PET-OMat-S (machine-learned potential) gives monoclinic Cu2NiCo [C2/m] a cell volume per atom of 11.3 Å^3/atom.
PET-MAD-S 1.6 (machine-learned potential) gives tetragonal AlSc4Mg3 [P4/mmm] a cell volume per atom of 22.2 Å^3/atom.
r2SCAN meta-GGA gives orthorhombic ordered Zr2Se0.25S0.75 [Imm2] a cell volume per atom of 20.8 Å^3/atom.
PET-OMAD-S (machine-learned potential) predicts that trigonal Zn6CuZr2 [P-3m1] has a cell volume per atom of 15.3 Å^3/atom.
PET-MAD-S 1.6 (machine-learned potential) gives rhombohedral barium hexafluorotitanate [R-3m] a cell volume per atom of 14.3 Å^3/atom.
DFT (PBEsol) gives Pd3Al [P4/mbm] a cell volume per atom of 14.3 Å^3/atom.
EAM (force field) predicts that hexagonal Cu3TiTa3 [P-6m2] has a cell volume per atom of 15.3 Å^3/atom.
MACE-MPA-0 (machine-learned potential) predicts that orthorhombic Zn3HgBeTe5 [Imm2] has a cell volume per atom of 29.6 Å^3/atom.
rev-vdW-DF2 gives monoclinic NaH2I [P2_1/m] a cell volume per atom of 24.0 Å^3/atom.
HSE06 hybrid DFT gives triclinic Ta2Sc4BC3 [P1] a cell volume per atom of 14.9 Å^3/atom.
DFT (PBEsol) gives monoclinic VSc2C2 [C2/c] a cell volume per atom of 13.2 Å^3/atom.
DFT (PBEsol) gives monoclinic Mg4Ba4Si3Ge [Pm] a cell volume per atom of 27.0 Å^3/atom.
rev-vdW-DF2 predicts that Al3Se4 [C2/m] has a cell volume per atom of 21.3 Å^3/atom.
HSEsol predicts that MoCrAs4 [Cm] has a cell volume per atom of 15.3 Å^3/atom.
r2SCAN meta-GGA gives LiCu2AgCl4 [I-4] a cell volume per atom of 21.1 Å^3/atom.
HSE06 hybrid DFT gives TiNiSi-type SnPdLa a cell volume per atom of 24.5 Å^3/atom.